Simulation summary

crystal, space group, case, method, remark, result
tetragonal CaLa2CBi, P4/mmm, -, PET-OMat-S (machine-learned potential), -, single-crystal elastic constant C44 37.62 GPa; polycrystalline Poisson's ratio ν (Hill average) 0.215
rhombohedral La2Co2Si, R-3m, "neutral La vacancy, 35-atom cell, from the pure elements", HSE06 hybrid DFT, doubtful: it includes the strain energy of another functional's geometry, E_f 2.39 eV
orthorhombic ScPoBr, Pmmn, "2D sheet, 2 layers", r²SCAN+D3(BJ), -, ionization potential 4.89 eV
orthorhombic Hg4ZnSe2Te3 (100) surface, Imm2, 6.6 Å film, PBEsol+D3, doubtful: it includes the strain energy of another functional's geometry, surface energy σ 0.45 J m-2